gaseous AlCl3(py)⁺, doublet, cation of: trichloro(pyridine)aluminium by ωB97X-D3(BJ) => smallest aluminum–chlorine internuclear separation (central atom to ligand) 2.050 angstrom, longest Al–Cl distance from the central atom to a ligand 2.180 angstrom, internuclear separation R(Al–N) 1.907 angstrom, Cl-Al-Cl bond angle (min.) 75 °, ∠(Cl–Al–Cl)_max 123 °, θ_min(Cl–Al–N) 109 °
gaseous AlCl3(PMe3)⁻, doublet, in loosely held pieces, anion of: trichloro(trimethylphosphine)aluminium by ωB97X-D3(BJ) (remark: the ion is at best metastable) => minimum Al-Cl distance 2.187 angstrom, internuclear separation R(Al–P) 5.313 angstrom
gaseous AlCl3(NH3)⁺, doublet, cation of: amminetrichloroaluminium by ωB97X-D3(BJ) => smallest aluminum–chlorine internuclear separation (central atom to ligand) 2.040 angstrom, longest Al–Cl distance from the central atom to a ligand 2.168 angstrom, internuclear separation R(Al–N) 1.958 angstrom, Cl-Al-Cl bond angle (min.) 76 °, ∠(Cl–Al–Cl)_max 127 °, θ_min(Cl–Al–N) 107 °
gaseous AlCl3(SMe2)⁺, doublet, in loosely held pieces, cation of: trichloro(dimethyl sulfide)aluminium by ωB97X-D3(BJ) => minimum Al-Cl distance 2.036 angstrom, internuclear separation R(Al–S) 3.879 angstrom